{"compound": "Ga1 Ru3 Y3", "space_group": "Cmcm, No. 63", "method": "r2SCAN meta-GGA", "CIE L*": 79, "a* coordinate in CIELAB color space": 3, "CIELAB b*": 1, "CIELAB chroma C*": 3}
{"compound": "Bi1 La3 O7", "space_group": "Cmcm, No. 63", "method": "r2SCAN meta-GGA", "average QTAIM atomic volume of La [Å³]": 18.7, "average QTAIM atomic volume of Bi [Å³]": 12.5, "average QTAIM atomic volume of O [Å³]": 14.9}
{"compound": "FeIr2", "space_group": "Cm", "method": "r2SCAN meta-GGA", "Fe-projected spin moment magnitude from a calculation with spin-orbit coupling [Bohr magnetons]": 3.13, "Ir-projected spin moment magnitude from a calculation with spin-orbit coupling [Bohr magnetons]": 0.10}
{"compound": "Cr1 Li3 Na1 O6 Sb1", "space_group": "C2, No. 5", "method": "HSE06 hybrid DFT", "computed band gap [eV]": 4.8}
{"compound": "Bi2 Sc1 Sr2", "space_group": "Ibam, No. 72", "method": "r2SCAN+rVV10", "Sc-projected spin moment magnitude from a calculation with spin-orbit coupling [Bohr magnetons]": 0.59}
{"compound": "K2 Na2 Nb2 O13 Sm4", "space_group": "C2/c, No. 15", "method": "r2SCAN shifted to the HSE06 gap", "refractive index n (λ → ∞)": 1.88, "high-frequency relative permittivity": 3.55, "real part of the complex refractive index at 589 nm": 1.92, "Δn (long-wavelength limit)": 0.013, "optical birefringence at 589 nm": 0.015, "Abbe number (ν_d)": 39}
{"compound": "C15H17AuBrN5", "space_group": "P-1", "method": "HSE06 hybrid DFT", "computed band gap [eV]": 3.9}
{"compound": "rocksalt TmN", "method": "GW (G₀W₀@r2SCAN)", "remark": "4f levels left out", "computed smallest direct gap [eV]": 1.64, "quasiparticle weight at the valence band maximum": 0.75, "QP renormalization factor Z_CBM": 0.80}
{"compound": "Ga3 Ni1 Ta2", "space_group": "P6_3/mmc, No. 194", "method": "r2SCAN meta-GGA", "elastic constant C11 [GPa]": 329, "elastic constant C12 [GPa]": 111, "elastic constant C13 [GPa]": 115, "elastic constant C33 [GPa]": 387, "elastic constant C44 [GPa]": 114}
{"compound": "Ba2 O6 Pa1 Zn1", "space_group": "Fm-3m, No. 225", "method": "r2SCAN meta-GGA", "total spin magnetization with SOC [μB per formula unit]": 0.52}
{"compound": "Ni4 Si3 Th2 Zn1", "space_group": "P-4m2, No. 115", "method": "r2SCAN meta-GGA", "plasma frequency [eV]": 3.30, "Fermi velocity v_F (rms) [×10⁵ m/s]": 3.16, "ρλ [×10⁻¹⁶ Ω m²]": 16.2, "minimum plasma frequency [eV]": 2.36, "maximum plasma frequency [eV]": 3.69, "resistivity–mean free path product along the best axis [×10⁻¹⁶ Ω m²]": 13.3}
{"compound": "La3 Li1 S7 Sn1", "space_group": "P6_3, No. 173", "method": "r2SCAN shifted to the HSE06 gap", "refractive index for 589 nm light polarised normal to the c axis": 2.63, "refractive index along the c axis at 589 nm": 2.64}
{"compound": "Hf3 N2 Zn1", "space_group": "P6_3/mmc, No. 194", "method": "r2SCAN meta-GGA", "electronic density of states N(E_F) with SO coupling [per eV per atom]": 0.53, "cohesive energy with SOC [eV/atom]": 6.14}
{"compound": "BaSr(CO3)2", "space_group": "C2/c", "method": "r2SCAN shifted to the HSE06 gap", "refractive index n (λ → ∞)": 1.63, "high-frequency relative permittivity": 2.65, "real part of the complex refractive index at 589 nm": 1.64, "Δn (long-wavelength limit)": 0.151, "optical birefringence at 589 nm": 0.159, "Abbe number (ν_d)": 65}
{"compound": "Sr2Ca2Mg", "space_group": "I4/mmm", "method": "r2SCAN meta-GGA", "spectral position of the reflectivity minimum [nm]": 460, "reflectivity at the dip wavelength [%]": 46}
{"compound": "H1 Mo1 O2", "space_group": "P2_1/m, No. 11", "method": "r2SCAN+U+rVV10", "in-plane electron mass [m_e]": 1.1, "m_e* (DOS) [m_e]": 3.2, "electron effective density of states (Nc) at 300 K [cm⁻³]": 1.4e+20, "separation between the lowest conduction band and the next one of the same spin [eV]": 0.02, "valence-band hole effective mass [m_e]": 1.6, "m_h* (∥ layers) [m_e]": 1.6}